First-principles data

* Ca2 Cr1 O8 Ta2 (P-1): r2SCAN+U electron effective mass for density of states calculations 11 m_e, effective density of states at the conduction band edge at 300 K 8.6e+20 cm^-3, energy separation to the next conduction band of the same spin 0.23 eV, density of states effective mass of holes 27 m_e, VB effective density of states at 300 K 3.5e+21 cm^-3, energy offset ΔE to the next same-spin valence band 0.40 eV